Formula  Space group  System  Method  Remark  Result
wurtzite GaN doped with 4.17% In on the cation sites  -  stress-free, one quasi-random Ga46In2N48 cell, single domain  HSE  the same calculation in r2SCAN+rVV10 missed its lab check  d33 2.7 pm/V; d31 -1.4 pm/V; d15 -3.1 pm/V; thin-film piezoelectric coefficient d33,f along c, substrate-clamped 2.02 pm/V
wurtzite AlN with Be on 4.17% of the cation sites and O on 4.17% of the anion sites  -  stress-free, one quasi-random Al46Be2N46O2 cell, single domain  HSE  the same calculation in r2SCAN+rVV10 missed its lab check  d33 5.3 pm/V; d31 -2.1 pm/V; d15 -2.4 pm/V; thin-film piezoelectric coefficient d33,f along c, substrate-clamped 4.14 pm/V
the aqueous cleavage of the Si-H bond of SiF3-H by HF2⁻  -  3 further explicit waters, etchant at 1 mol/L, associative path  ωB97M-V/SMD//B3LYP-D4  this method missed its lab check  electronic energy of the reactant complex relative to the isolated reactants -16.8 kJ mol⁻¹; electronic energy ΔE of the first intermediate (an adduct) with the separated reactants as zero -83.6 kJ mol⁻¹; electronic energy of the second transition state relative to the separated reactants (Si-F forms and 2 H transfers) -66.2 kJ/mol; ΔEel(separated reactants → adduct IM2) -91.5 kJ mol⁻¹; electronic energy of the third transition state relative to the separated reactants (Si-H breaks and H transfer) -64.1 kJ/mol; electronic energy of the post-reactive complex measured from the reactants at infinite separation -184.1 kJ mol⁻¹
the reactant complex of the gas-phase oxidative addition RhCl3 + SiH4 → RhH(SiH3)Cl3  -  singlet  ωB97X-D3(BJ)  -  d(Si–H) for the bond broken by the reaction 1.57 angstrom; Si–H Mayer BO (bond cleaved in the reaction) 0.54; Rh-Si internuclear distance for the bond formed in going from reactants to products 2.78 angstrom; Mayer bond index of the Rh-Si bond that the reaction creates 0.28; Rh-H internuclear distance for the bond formed in going from reactants to products 1.70 angstrom; Mayer bond index of the Rh-H bond that the reaction creates 0.40
InGaZnO4 (amorphous, quench rate = 3 K/ps)  -  In atom (bonded to 5 O; 3.21 Å from the defect) at interstitial H (charge -1; as H on metal; nearest metals In at 1.9 Å, Zn at 1.9 Å, Zn at 2.5 Å, In at 3.2 Å and In at 3.3 Å)  HSE06 on r2SCAN geometries  such values missed their lab check, which had only other elements; a learned potential made the glass; usually not the lowest form at this charge; includes a lasting rearrangement of the glass  indium-115 quadrupolar coupling C_Q 369 MHz
tetragonal BaO3Ti  -  point defect Y_Ti  HSE  the perfect host is probably unstable at 0 K  minimum Y–O interatomic distance in charge state 0 2.17 angstrom; Δr(Y) from the lattice site, q = 0 0.09 angstrom; minimum Y–O interatomic distance in charge state -1 2.17 angstrom; Δr(Y) from the lattice site, q = -1 0.09 angstrom
Ca4Pd4Si3  C2/c  r2SCAN structure, axes b < c < a  r2SCAN + Boltzmann transport with a constant relaxation time  this method missed its lab check on Hall coefficients for a constant mean free path  ordinary ⟨RH⟩ (295 K, B → 0, orientation average) 3.55 ×10⁻¹⁰ m³/C
Al/F co-doped SrTiO3 perovskite (1 Al replacing Ti and 1 F replacing O per 4 f.u.)  -  lowest arrangement found, stress-free, space group P4  r2SCAN+rVV10  not checked against measurements  effective CN of Ti atoms 5.8; maximum titanium offset with respect to its site in the ideal structure 0.19 angstrom; average Al bond length 1.896 angstrom; d_min of Al bonds 1.870 angstrom; effective CN of Al atoms 6; maximum aluminum offset with respect to its site in the ideal structure 0.04 angstrom
Al at the coincidence interface between Ru(0001) and bcc Ta(110)  -  substituting for Ru 1.2 Å from the interface plane, one solute atom per 0.76 nm², matched at 6:5 surface cells, rotated by 19.5°, Ta strained by 0.2% and -1.8%  r²SCAN  not checked against measurements; an idealized interface, with no sites tried inside the Ta  solute binding energy relative to a substitutional site in bulk Ru, negative if bound -0.19 eV
silanol-terminated SiO2 (α-cristobalite, (101) face) with 4.9 single ≡Si–OH sites per nm²  -  C atom (in a molecule with no bond to the surface; bonded to 3 H and S) of intact adsorbed MeSO3H, coverage 0.61 per nm²  r2SCAN+rVV10  -  bonded C–H distance 1.09 angstrom; bonded C–S distance 1.77 angstrom; Δz above the uppermost heavy atom of the adsorbate-free surface 1.4 angstrom
atomic O on OH-terminated amorphous Al2O3 (7.2 OH nm⁻²)  -  coverage 0.90 per nm²  r2SCAN+rVV10  one small patch, and a learned potential made the glass; the surface is metastable, as it has a lower form; at best metastable, as a reacted form is lower in r2SCAN+rVV10; a bond of the surface opens  surface deformation energy 1.48 eV; interaction term of the adsorption energy, with adsorbate and surface in their deformed geometries -3.33 eV; dispersion component of the adsorption energy from the nonlocal correlation functional -0.10 eV; ΔZPE_ads 0.09 eV; highest harmonic vibrational frequency of the adsorbate 876 cm⁻¹
Gd-substituted polar orthorhombic Hf0.5Zr0.5O2 with Gd on 6.25% of cation sites and 1.56% of the O sites vacant to compensate it  -  (111) film at +1% biaxial strain, one quasi-random Hf15Zr15Gd2O63 cell, lowest unconstrained path found for polarization reversal in 32 formula units  r²SCAN  not checked against measurements  polarisation switching barrier 30.4 meV per formula unit
H-transfer step from adsorbed CH2C(O)CHCCHCH to the Rh(111) surface, CH2C(O)CHCCHCH* → CH2C(O)CHCCHC* + H*  -  -  RPBE//rev-vdW-DF2  not checked against measurements  reaction energy with each species adsorbed separately 0.07 eV
amorphous InGaZnO_x (In/Ga/Zn molar ratio 4/1/1)  -  O atom (bonded to 3 In and 1 Ga at 2.07 to 2.20 Å), defect-free, quenched sample 2  r²SCAN  such values missed their lab check; a learned potential made the glass  ¹⁷O quadrupolar coupling constant C_Q 2.15 MHz; ηQ 0.48
substrate-free ZrO2 film 5 cation layers thick, cut parallel to the (201) plane of the antipolar Pbca crystal  -  indexed on a 10.1 × 5.3 × 5.1 Å cell, bare  r2SCAN+rVV10  this method missed its lab check; it may have no barrier to the lower form; only metastable  bulk-referenced out-of-plane strain between cation planes 1 and 2 (labeled from the higher-vacuum-level side) -22.3 %; bulk-referenced out-of-plane strain between cation planes 2 and 3 (labeled from the higher-vacuum-level side) 13.1 %; bulk-referenced out-of-plane strain between cation planes 3 and 4 (labeled from the higher-vacuum-level side) -2.9 %; bulk-referenced out-of-plane strain between cation planes 4 and 5 (labeled from the higher-vacuum-level side) -5.0 %
H-covered tetragonal WSi2(112) surface with Si termination (atomic H adlayer)  -  1.24 nm² cell  rev-vdW-DF2  not checked against measurements; the surface itself rearranges; may be far too high, as forms that rebuild the surface were set aside  average formation energy per adsorbed species at 23.3 per square nanometre, relative to H2 in the gas phase -0.04 eV
Si(100)-(2×1) with two Cl atoms per dimer, one at each end  -  N atom (bonded to H and 2 C) of intact adsorbed imidazole, coverage 0.85 per nm²  r2SCAN ΔSCF on r2SCAN+rVV10 geometries  a bond of the surface opens; less sure, as electrons probably drifted into a level that the hole pulls down  N 1s XPS peak position on a binding-energy scale zeroed at the adsorbate-free surface's vacuum level and calibrated with one measured line 407.45 eV
amorphous WO3 with 4.1 OH per nm² (a model of tungsten's native oxide)  -  reaction O-H* + Ru(tmm)(CO)3 → O-Ru(CO)3(tmm·H)* (Ru(tmm)(CO)3 = tricarbonyl(trimethylenemethane)ruthenium) at a full inhibitor layer of trimethoxy(propyl)silane (bound by Si(nPr)(OMe)3 + H* → SiC5H13O2* + CH4O; 2.0 per nm²), 1.46 nm² cell  optB88-vdW//r2SCAN+rVV10  not checked against measurements; a structure isn't fully relaxed; from a constrained structure, not a true saddle; one patch of a glass that a learned potential made; other bonds change too; the true top may be higher  apparent barrier (transition state vs. separated reactants) 0.84 eV; activation energy from the adsorbed state 1.57 eV; TS energy on the inhibited surface relative to that on the uninhibited surface, each at its best site 0.72 eV
isolated neutral Ne–I atom pair  -  lowest electronic state found, classical scattering by the repulsive part of the potential, I striking Ne at rest, by laboratory energy  scalar-relativistic r2SCAN  not checked against measurements  −(1/N)(dE/dx)_n at E = 729 eV 603 eV Å²; −(1/N)(dE/dx)_n at E = 2187 eV 1100 eV Å²; −(1/N)(dE/dx)_n at E = 7289 eV 1800 eV Å²; −(1/N)(dE/dx)_n at E = 21866 eV 2530 eV Å²
O-deficient site (V_O) with added N close to the a-SiO2/a-InGaZnO4 interface  -  6.4 Å into the amorphous InGaZnO4 from interface 1  HSE  one site in one model; a metastable level; the glass itself may hold the carrier; includes a wider rearrangement of the stack; an unsure charge correction; this method missed its lab check  defect level (+4/+3) above EV of a-InGaZnO4 2.43 eV; defect level (+3/+2) above EV of a-InGaZnO4 2.25 eV
indium zinc oxide (amorphous, 1 In per 5 Zn)  -  O atom (bonded to 1 In and 2 Zn at 1.92 to 2.11 Å), defect-free, quenched sample 1  LAK on r2SCAN geometries  such values missed their lab check; a learned potential made the glass  ¹⁷O quadrupolar coupling constant C_Q 3.62 MHz
amorphous InGaZnO_x (In/Ga/Zn molar ratio 2/1/2)  -  In atom (bonded to 5 O; 3.92 Å from the defect) at an O vacancy holding one H (charge +1; as H on metal; the missing O was bonded to 3 In; nearest metals In at 2.1 Å, In at 2.1 Å, In at 2.6 Å, In at 3.3 Å and Zn at 3.5 Å)  HSE06 on r2SCAN geometries  such values missed their lab check, which had only other elements; a learned potential made the glass  indium-115 quadrupolar coupling C_Q -281 MHz
reaction MoH2Cp2(g) + 2 SiH4(g) → MoSi2(s) + 2 CpH(g) + 4 H2(g)  -  -  ωB97M(2) with measured sublimation enthalpies and rev-vdW-DF2's formation energy of the solid  the same calculation in ωB97M-V missed its lab check  reaction enthalpy at 298 K -1.51 eV
gas-phase protolysis Ru(dmpd)2 + HCl → Ru(dmpd)Cl + Hdmpd  -  Hdmpd: 2,4-dimethyl-1,3-pentadiene, dmpd: 2,4-dimethylpentadienyl  ωB97X-D3(BJ)  -  relative entropy ΔS of the singlet TS in step 1 of 2 at 298 K and 1 bar (separated reactants as zero) -142.9 J/(mol K); zero-point vibrational energy (ZPVE) of the transition state relative to the separated reactants for singlet step 1 of 2 1.0 kJ mol⁻¹